Calculated properties

* FeCu3 (space group No. 166): r²SCAN net magnetic moment 0.71 μB/atom
* PdCu4Ag (space group No. 65): r²SCAN states at the Fermi level per eV per atom of its element (Pd 4d) 0.19, states at the Fermi level per eV per atom of its element (Cu 3d) 0.10, states at the Fermi level per eV per atom of its element (Ag 4d) 0.053